First-principles data

NaLi7Mg4Cd4Bi8 (I-4m2) by r2SCAN+rVV10 -> energy of formation -0.4 eV/atom
SbScTe3 (R3m) by DFT-r2SCAN -> energy of formation -0.8 eV/atom
InSeTe (P21/c) by r2SCAN+rVV10 -> energy of formation -0.4 eV/atom
cubic perovskite strontium cobaltate (Pm-3m) by DFT-r2SCAN -> energy of formation -1.9 eV/atom
CaIn2Na10O16PdSc4 (P-1) by r2SCAN+rVV10 -> energy of formation -2.4 eV/atom
Pt3Al5Ge (P3m1) by DFT-r2SCAN -> energy of formation -0.9 eV/atom
K4LiNaP18 (P1) by DFT-r2SCAN -> energy of formation -0.4 eV/atom
C3Mo2Sc2 (C2/m) by DFT-r2SCAN -> energy of formation -0.5 eV/atom
Cu2Y (Imma) by DFT-PBEsol -> energy of formation -0.3 eV/atom
N3Nb2 (Pnma) by DFT-r2SCAN -> energy of formation -1.1 eV/atom
AlOsRe (I4mm) by DFT-r2SCAN -> energy of formation -0.3 eV/atom
NaLa3Al6Th4Si6O10 (R3m) by DFT-r2SCAN -> energy of formation -2.2 eV/atom
LiMo2O6 (P-1) by r2SCAN+U -> energy of formation -2.0 eV/atom
Fe2Sb4O(CO2)4F24 (C2) by r2SCAN+U+rVV10 -> energy of formation -2.1 eV/atom
Al4CuLi (I4/mmm) by DFT-r2SCAN -> energy of formation -0.1 eV/atom
GeHRhSr (P4/mmm) by DFT-r2SCAN -> energy of formation -0.8 eV/atom
rutile vanadium(IV) oxide by SCAN -> energy of formation -2.7 eV/atom; vs experimental value: formation enthalpy = -713 kJ/mol (tetragonal)
Ge2Te3Tl2 (C2/c) by r2SCAN+rVV10 -> energy of formation -0.1 eV/atom
MgZr2N3 (Immm) by r2SCAN+rVV10 -> energy of formation -1.8 eV/atom
AsSe3Y4 (P4/mmm) by DFT-r2SCAN -> energy of formation -2.0 eV/atom
praseodymium scandium oxide (Pnma) by DFT-r2SCAN -> energy of formation -3.8 eV/atom
As4CdZn (F222) by r2SCAN+rVV10 -> energy of formation -0.1 eV/atom
CsIn2O4Tl (I-4) by r2SCAN+rVV10 -> energy of formation -1.5 eV/atom
B5C3Nd2 (Amm2) by DFT-r2SCAN -> energy of formation -0.4 eV/atom